DFT results

Compound, Symmetry, System, Theory, Remark, Mean electron effective mass [m_e]
alpha-GeS, -, -, optB88-vdW, doubtful, 0.32
Mg4SnPbO8, F-43m, -, PBE, -, 0.17
Sn2Ge4Se3Te3, Cm, -, rev-vdW-DF2, doubtful: the gap is so narrow that the bands may be inverted, 0.19
Cs2PbCdBr3Cl3, Pmmm, -, r2SCAN, -, 0.34
ordered Sn0.5Si0.5C, P3m1, -, PBE, -, 0.37
AlN, F-43m, -, PBE, -, 0.37
BiSb3S4Br4, Pm, -, PBE+D3(BJ), -, 0.39
ordered In0.625Ga0.125Al0.25P0.75Sb0.25, Fmm2, -, r2SCAN, -, 0.10
ordered Cd0.75Zn0.25Se, Pmm2, -, PBE, -, 0.06
ordered GaSc0.5Al1.5BN4, Cm, -, PBE, -, 0.76
GeAs, -, 2D sheet, r2SCAN, doubtful, 0.25
Na3LiS4, P-6m2, -, PBE+D3(BJ), -, 0.45